When a Zn atom (with a share of the trapped electrons; neighbours O at 1.94, 2.00 and 2.36 Å; nearest metal Ga at 2.42 Å; 1.54 Å from the defect) at an O vacancy (charge 0; the missing O was bonded to 1 Ga and 3 Zn; nearest metals Ga at 1.5 Å, Zn at 1.5 Å, Zn at 2.6 Å, Zn at 2.7 Å and Ga at 3.6 Å) in amorphous InGaZnO4 is calculated with HSE06 on r²SCAN geometries (remark: such values missed their lab check; a learned potential made the glass), the ⁶⁷Zn C_Q is 27.4 MHz and the EFG tensor asymmetry is 0.48.